Computed values

r²SCAN+D3(BJ)-ATM gives Mo_Al^0 in AlPtMo6 (P-4m2) (32-atom cell, from the pure elements) a formation energy of 1.38 eV. PBEsol gives Nb_Zr^0 (next to 6 N) in NbZr4CN4 (R-3m) (30-atom cell, from the pure elements) (remark: doubtful: it relaxed to a cell whose proportions differ from the given one's by over 8%) a formation energy of 1.43 eV. rVV10 gives V_Ag^0 in AlAg6 (R-3) (28-atom cell, Al-rich) (remark: doubtful: it includes the strain energy of another functional's geometry) a formation energy of 0.49 eV. PBEsol predicts that V_Pd^0 (site 3 of 4) in Pd9ZrSb2 (P4/mmm) (24-atom cell, from the pure elements) has a formation energy of 1.18 eV. SG4 predicts that a neutral Pt vacancy (5-fold site) in Ca2Pt3PdSi4 (C222) (30-atom cell, from the pure elements) (remark: doubtful: it includes the strain energy of another functional's geometry) has a formation energy of 3.27 eV. rMS-RPBEl predicts that V_W^0 (site 2 of 2) in Pt11W3 (Pm) (28-atom cell, Pt-rich) (remark: doubtful: it includes the strain energy of another functional's geometry) has a formation energy of 1.20 eV. PET-OMAD-S (machine-learned potential) predicts that a neutral vanadium-on-tantalum antisite in Rh6VTa (P4/mmm) (32-atom cell, from the pure elements) has a formation energy of 0.91 eV. HSE06 predicts that a neutral Se vacancy in a sheet of PtPdTe3Se (24-atom cell, from the pure elements) (remark: doubtful: it includes the strain energy of another functional's geometry) has a formation energy of 0.42 eV. TM predicts that V_Ta^0 in TaLi2O3 (C2/m) (36-atom cell, from the pure elements) (remark: doubtful: it includes the strain energy of another functional's geometry) has a formation energy of -0.75 eV. HSE06 predicts that Cu_Ni^0 in CuNiPd (I4mm) (27-atom cell, from the pure elements) (remark: doubtful: it includes the strain energy of another functional's geometry) has a formation energy of -1.64 eV. PBEsol predicts that Se_Te^0 (site 2 of 4) in ZnHg6Se3Te4 (Cm) (42-atom cell, from the pure elements) has a formation energy of -0.17 eV. PBEsol gives He_i^0 in Ni4Ti3As4 (I-42m) (33-atom cell, from the pure elements) a formation energy of 0.88 eV.